DFT (r2SCAN) run on Be2CoO3 (Cmc21) finished: largest atomic moment = 2.43 μB, magnetisation = 0.00 T, lead of parallel spins over the best other order = -17 meV per magnetic atom
r2SCAN+rVV10 run on Rb2KMnCl5 (P4/mmm) finished: density = 2.75 g/cm³, energy above competing phases = 23 meV/atom, cohesive energy = 3.50 eV/atom
r2SCAN+rVV10 run on rubidium nickel selenide (Rb2Ni3Se4) (Fmmm) finished: calculated least direct gap = 0.87 eV
DFT (r2SCAN) run on potassium tungsten technetium oxide (K2WTcO6) (R-3m) finished: calculated least direct gap = 0.80 eV